Q: What does r2SCAN on HSE06 geometries give for Pd substituting for Si in β-silicon nitride (charge -1, spin 3/2, about Cs symmetry, nucleus: N with 3 Si at 1.75 Å, 2.94 Å from the atom with the most spin) (remark: the ground state is unsure)?
A: The ¹⁴N quadrupole coupling constant e²qQ/h is -2.08 MHz and the spin density integrated over the atom's Voronoi cell is 0.042 electrons.

Q: What does r2SCAN on HSE06 geometries give for a H interstitial defect neighboring C substituting for N in cubic boron nitride in F-43m (charge -1, spin 1/2, about Cs symmetry, nucleus: N with 4 B at 1.55 to 1.56 Å, 3.61 Å from the atom with the most spin, mean of 2 alike) (remark: this charge is never the stable one)?
A: The ¹⁴N quadrupole coupling constant e²qQ/h is -0.28 MHz and the spin density integrated over the atom's Voronoi cell is 0.012 electrons.

Task: estimate the r2SCAN on HSE06 geometries result for Mn substituting for Al in wurtzite aluminum nitride in P63mc (charge +1, spin 3/2, about Cs symmetry, nucleus: N with 1 Mn at 1.87 Å and 3 Al at 1.93 to 1.95 Å, 1.87 Å from the atom with the most spin, mean of 2 alike).
Answer: ¹⁴N quadrupole coupling constant e²qQ/h 2.01 MHz and spin density integrated over the atom's Voronoi cell -0.024 electrons

Task: estimate the r2SCAN on HSE06 geometries result for Sc on Ga's site next to a vacancy of Ga in wurtzite GaN in P63mc (charge -2, spin 1/2, about C1 symmetry, nucleus: N with 4 Ga at 1.95 to 1.96 Å, 2.97 Å from the atom with the most spin, the higher in isotropic coupling's size of 2 such).
Answer: ¹⁴N quadrupole coupling constant e²qQ/h 0.06 MHz and spin density integrated over the atom's Voronoi cell 0.038 electrons